- otherwise clean Si(001)-2×1 having one As atom as dimer partner of the first atom, reaction H* + H* → H2(g) (recombinative desorption) at neighbouring atoms of two dimers in one row (Si-H and Si-H), 2.36 nm² surface cell: r2SCAN+rVV10 (remark: not checked against measurements; a bare dimer is flat rather than buckled in some state; includes a rearrangement after desorption) desorption energy of the gaseous product -0.05 eV
- the reaction Ta(CH3O)3(NH2)* → Ta(CH3OH)(CH3O)2(NH)* on N-terminated ε-TaN(10-11): rev-vdW-DF2 (remark: this method puts whole depositions too far uphill) reaction energy (each species adsorbed separately) 0.72 eV